* B₆P (#166), neutral P vacancy (VP), periodic cell with 28 atoms: r2SCAN net magnetic moment of the simulation cell (spin only) 1 μ_B, maximum atom-resolved spin moment 0.271 μ_B
* thiogallate-type CdAl₂S₄, neutral Al vacancy (VAl) (site 2 of 2), periodic cell with 35 atoms: LDA net magnetic moment of the simulation cell (spin only) 3 μ_B, maximum atom-resolved spin moment 0.306 μ_B
* cubic perovskite KMnF₃ (#221), Al atom occupying a Mn lattice site (AlMn), 1 in every 8 substituted: r2SCAN (remark: doubtful: the moment doesn't fit the electron count, so bands are partly filled on this k-mesh) net magnetic moment of the simulation cell (spin only) 5.003 μ_B, maximum atom-resolved spin moment 4.564 μ_B
* ordered Si₀.₅Ge₂.₅N₄ (#6), Sb atom occupying a Ge lattice site (SbGe) (site 5 of 5), 1 in every 10 substituted: revPBE (remark: doubtful) net magnetic moment of the simulation cell (spin only) 0.333 μ_B, maximum atom-resolved spin moment 0.062 μ_B
* Au₃NbSe₃S (#160), W atom occupying a Nb lattice site (WNb), 1 in every 4 substituted: RPBE (remark: doubtful: the moment doesn't fit the electron count, so bands are partly filled on this k-mesh) net magnetic moment of the simulation cell (spin only) 0.899 μ_B, maximum atom-resolved spin moment 0.482 μ_B
* ordered W₀.₂₅Mo₀.₇₅Te₂ (#187), neutral Te vacancy (VTe) (site 1 of 4), periodic cell with 36 atoms: r2SCAN net magnetic moment of the simulation cell (spin only) 2 μ_B, maximum atom-resolved spin moment 0.621 μ_B
* Mg2SSe (R-3m), N substituting for S, 1 in 8: PBEsol (remark: doubtful: the moment doesn't fit the electron count, so bands are partly filled on this k-mesh) net magnetic moment of the simulation cell (spin only) 0.556 μ_B, maximum atom-resolved spin moment 0.104 μ_B
* wurtzite CdS (#186), As atom occupying a S lattice site (AsS), -0.8% equibiaxial strain parallel to (0001), As doping level 5.56%: LDA (remark: doubtful) net magnetic moment of the simulation cell (spin only) 0.236 μ_B, maximum atom-resolved spin moment 0.103 μ_B
* BeZnO2 (P3m1), In substituting for Zn (site 2 of 3), 11.1% In: LDA (remark: doubtful) net magnetic moment of the simulation cell (spin only) 0.101 μ_B, maximum atom-resolved spin moment 0.016 μ_B
* ordered Ge₀.₂₅Si₀.₇₅ (#156), As atom occupying a Ge lattice site (AsGe) (next to 1 Ge and 3 Si), 1 in every 9 substituted: PBE (remark: doubtful) net magnetic moment of the simulation cell (spin only) 0.307 μ_B, maximum atom-resolved spin moment 0.014 μ_B
* RuAl₂ (#139), Ag atom occupying a Ru lattice site (AgRu), -0.5% biaxial strain in the (001) plane, 1/9 doping: HSE06 (remark: doubtful) net magnetic moment of the simulation cell (spin only) 0.235 μ_B, maximum atom-resolved spin moment 0.031 μ_B
* In₂GaN₃ (#156), neutral interstitial In (Inᵢ), periodic cell with 36 atoms: r2SCAN (remark: doubtful: the moment doesn't fit the electron count, so bands are partly filled on this k-mesh) net magnetic moment of the simulation cell (spin only) 0.840 μ_B, maximum atom-resolved spin moment 0.118 μ_B